Simulation summary

Formula; Symmetry; Case; Method; Remark; Result
Sn2Ge2S3Se5; Pm; freestanding sheet, number of layers: 1; r²SCAN+D3(BJ); -; theoretical minimum direct energy gap 0.750 eV
BaPbAl4O8; Pm; -; GGA-PBEsol; -; K0 77 GPa
HfTaB4; P6/mmm; (11-20) slab, 9.3 Å slab; GGA-PBEsol; -; E_surf 3.09 J m-2
Li8TeSe3O16; P2; -; SOGGA; doubtful: it includes the strain energy of another functional's geometry; excess enthalpy over a mechanical mixture of P4122 Li2TeO4 and P4122 Li2SeO4 5.030 meV/atom